DFT results

| compound | space group | system | functional | remark | result |
|---|---|---|---|---|---|
| orthopyroxene magnesium metagermanate | - | antimony on the germanium site (Sb(Ge)) | r2SCAN, against HSE06's band edges | - | donor ionisation energy (EC − ED) 1.87 eV; acceptor level above the VBM 3.58 eV; distance of the deepest charge transition level from the closer band edge 1.87 eV |
| monoclinic TaAgCa2O6 | P2_1/m, #11 | zinc on the silver site (Zn(Ag)) | r2SCAN, against HSE06's band edges | - | donor ionisation energy (EC − ED) 0.74 eV; acceptor level above the VBM 1.07 eV; distance of the deepest charge transition level from the closer band edge 0.74 eV |
| orthorhombic bismuth tantalate | Pnna, #52 | lithium interstitial (Li(i)) | r2SCAN, against HSE06's band edges | - | donor ionisation energy (EC − ED) 0.61 eV; acceptor level above the VBM 3.84 eV; distance of the deepest charge transition level from the closer band edge 0.61 eV |
| scheelite-type erbium orthovanadate | - | interstitial oxygen (O(i)) | r2SCAN, against HSE06's band edges | 4f levels left out | donor ionisation energy (EC − ED) 3.16 eV; acceptor level above the VBM 2.71 eV; distance of the deepest charge transition level from the closer band edge 1.56 eV |
| tetragonal Sn2BeMgP4 | I-4, #82 | hydrogen interstitial (H(i)) | r2SCAN, against HSE06's band edges | - | donor ionisation energy (EC − ED) 0.57 eV; distance of the deepest charge transition level from the closer band edge 0.57 eV; acceptor level above the VBM 1.30 eV; E_f(H_i⁺, EF = E_VBM) 0.56 eV |
| Hg2CdTe2S | Cmc21 | interstitial Na | a hydrogen-like model (on r2SCAN+rVV10's band mass) | a hydrogen-like estimate | donor ionisation energy (EC − ED) 0.00 eV; distance of the deepest charge transition level from the closer band edge 0.00 eV |
| orthorhombic bismuth metasilicate | Cmc2_1, #36 | strontium on the bismuth site (Sr(Bi)) | r2SCAN, against HSE06's band edges | - | donor ionisation energy (EC − ED) 3.30 eV; acceptor level above the VBM 0.72 eV; distance of the deepest charge transition level from the closer band edge 0.72 eV |
| beta-gallium(II) sulfide | P6_3/mmc, #194 | iron interstitial (Fe(i)) | r2SCAN+rVV10, against HSE06's band edges | - | donor ionisation energy (EC − ED) 0.78 eV; acceptor level above the VBM 1.62 eV; distance of the deepest charge transition level from the closer band edge 0.89 eV |
| monoclinic tritin tetroxide | P2_1/c, #14 | magnesium interstitial (Mg(i)) | r2SCAN+rVV10, against HSE06's band edges | - | donor ionisation energy (EC − ED) 0.51 eV; distance of the deepest charge transition level from the closer band edge 0.51 eV |
| β-cadmium diphosphide | - | manganese on the phosphorus site (Mn(P)) | r2SCAN, against HSE06's band edges | - | donor ionisation energy (EC − ED) 1.62 eV; acceptor level above the VBM 1.40 eV; distance of the deepest charge transition level from the closer band edge 0.74 eV; defect PL peak position 1.20 eV; classical carrier capture barrier ΔEb 1.71 eV |
| X2-Y2SiO5 | C2/c | interstitial P | r2SCAN, against HSE06's band edges | - | donor ionisation energy (EC − ED) 2.41 eV; acceptor level above the VBM 4.10 eV; distance of the deepest charge transition level from the closer band edge 3.16 eV |
| orthorhombic zinc orthotitanate | Imma, #74 | copper interstitial (Cu(i)) | r2SCAN, against HSE06's band edges | - | donor ionisation energy (EC − ED) 0.37 eV; distance of the deepest charge transition level from the closer band edge 1.09 eV |
| rhombohedral NbTaLi2O6 | R3, #146 | zirconium on the tantalum site (Zr(Ta)) | r2SCAN, against HSE06's band edges | - | donor ionisation energy (EC − ED) 4.08 eV; acceptor level above the VBM 1.02 eV; distance of the deepest charge transition level from the closer band edge 1.02 eV; defect PL peak position 2.76 eV; classical carrier capture barrier ΔEb 1.41 eV |
| tetragonal Bi3O2Se3 | I4/mmm, #139 | cobalt interstitial (Co(i)) | a hydrogen-like model (on r2SCAN+rVV10's band mass) | a hydrogen-like estimate | donor ionisation energy (EC − ED) 0.00 eV |
| CoSbS | P213 | interstitial Ag | a hydrogen-like model (on r2SCAN's band mass) | a hydrogen-like estimate | donor ionisation energy (EC − ED) 0.06 eV |
| monoclinic CdAg2SiTeSe3 | Cm, #8 | gallium interstitial (Ga(i)) | a hydrogen-like model (on r2SCAN+rVV10's band mass) | a hydrogen-like estimate | donor ionisation energy (EC − ED) 0.02 eV |
| tetragonal AgBS2 | I-42d, #122 | antimony on the sulfur site (Sb(S)) | r2SCAN, against HSE06's band edges | - | donor ionisation energy (EC − ED) 2.29 eV; acceptor level above the VBM 1.62 eV; distance of the deepest charge transition level from the closer band edge 1.39 eV |
| triclinic LAMOX | P1, #1 | chlorine interstitial (Cl(i)) | r2SCAN, against HSE06's band edges | - | donor ionisation energy (EC − ED) 2.50 eV; acceptor level above the VBM 1.65 eV; distance of the deepest charge transition level from the closer band edge 1.65 eV |
| Lu3Ga5O12 garnet | - | gold interstitial (Au(i)) | a hydrogen-like model (on r2SCAN's band mass) | a hydrogen-like estimate | donor ionisation energy (EC − ED) 0.03 eV |
| monoclinic ZnCu2GeTeS3 | Cm, #8 | zirconium on the copper site (Zr(Cu)) | r2SCAN, against HSE06's band edges | - | donor ionisation energy (EC − ED) 0.55 eV; acceptor level above the VBM 0.58 eV; distance of the deepest charge transition level from the closer band edge 0.55 eV; defect PL peak position 0.14 eV; classical carrier capture barrier ΔEb 0.01 eV |
| monoclinic Ti3HfO8 | P2/c, #13 | chromium on the titanium site (Cr(Ti)) | r2SCAN, against HSE06's band edges | - | donor ionisation energy (EC − ED) 2.82 eV; acceptor level above the VBM 2.04 eV; distance of the deepest charge transition level from the closer band edge 2.04 eV |
| beta′-MoO3 | P21/c | As on Mo's site | r2SCAN, against HSE06's band edges | - | donor ionisation energy (EC − ED) 1.33 eV; acceptor level above the VBM 1.50 eV; distance of the deepest charge transition level from the closer band edge 1.33 eV |
| tetragonal ZnMgSi2As4 | I-4, #82 | ruthenium on the silicon site (Ru(Si)) | r2SCAN, against HSE06's band edges | - | donor ionisation energy (EC − ED) 1.53 eV; acceptor level above the VBM 1.37 eV; distance of the deepest charge transition level from the closer band edge 0.44 eV |
| MgHgZn2S4 | I-42m | interstitial Li | r2SCAN, against HSE06's band edges | - | donor ionisation energy (EC − ED) 0.05 eV; distance of the deepest charge transition level from the closer band edge 0.05 eV |
| Ca6HfO8 | Fm-3m | interstitial Sr | r2SCAN, against HSE06's band edges | - | donor ionisation energy (EC − ED) 0.04 eV; distance of the deepest charge transition level from the closer band edge 0.24 eV |
| MgHg3Se4 | P-43m | interstitial Au | a hydrogen-like model (on r2SCAN+rVV10's band mass) | a hydrogen-like estimate | donor ionisation energy (EC − ED) 0.00 eV; distance of the deepest charge transition level from the closer band edge 0.00 eV |
| monoclinic Al3ScN4 | Cm, #8 | sulfur interstitial (S(i)) | r2SCAN, against HSE06's band edges | - | donor ionisation energy (EC − ED) 3.50 eV; acceptor level above the VBM 4.31 eV; distance of the deepest charge transition level from the closer band edge 1.52 eV |
| sillenite Bi12GeO20 | - | nickel interstitial (Ni(i)) | r2SCAN, against HSE06's band edges | - | donor ionisation energy (EC − ED) 1.09 eV; distance of the deepest charge transition level from the closer band edge 1.36 eV; acceptor level above the VBM 3.24 eV |
| rhombohedral SnLa3O6 | R-3, #148 | lanthanum monovacancy (V(La)) | r2SCAN, against HSE06's band edges | - | donor ionisation energy (EC − ED) 1.73 eV; acceptor level above the VBM 1.58 eV; distance of the deepest charge transition level from the closer band edge 1.58 eV |
| Lu3AlO6 | R-3 | interstitial Na | r2SCAN, against HSE06's band edges | - | donor ionisation energy (EC − ED) 0.55 eV; distance of the deepest charge transition level from the closer band edge 0.55 eV |
| cubic SrTiO3 | Pm-3m | interstitial F | r2SCAN, against HSE06's band edges | - | donor ionisation energy (EC − ED) 1.42 eV; acceptor level above the VBM 1.92 eV; distance of the deepest charge transition level from the closer band edge 1.42 eV |
| rhombohedral Ga2Zn2O5 | R3m, #160 | chlorine interstitial (Cl(i)) | r2SCAN, against HSE06's band edges | - | donor ionisation energy (EC − ED) 0.87 eV; distance of the deepest charge transition level from the closer band edge 0.87 eV; acceptor level above the VBM 2.13 eV |